First-principles data

With DFT-PBE, we obtain for a sheet of In3Al2GaSe6 an electron effective mass of 0.20 m0.

Calculations on K2BiAsSnS6 [#143] with DFT-r2SCAN (remark: doubtful) yield an electron effective mass of 0.94 m0.

Calculations on BiSbSe2Te [#160] with GLLB-SC yield an electron effective mass of 0.15 m0.

Calculations on a 2D form of portlandite (CaH2O2) (1-layer) with GLLB-SC yield an electron effective mass of 0.71 m0.

With DFT-PBEsol, we obtain for 2H-AgInO2 [#194] (remark: doubtful: the gap is so narrow that the bands may be inverted) an electron effective mass of 0.30 m0.

Calculations on Ge4SeS3 [Pm] with DFT (LDA) yield an electron effective mass of 0.26 m0.

Calculations on As2Se3 [#12] with DFT (LDA) yield an electron effective mass of 0.20 m0. In experiments on As2Se3 (phase not stated), the electron mass is 0.36 m_e.

With DFT-PBEsol, we obtain for LiAgTa2O6 [#155] an electron effective mass of 0.59 m0.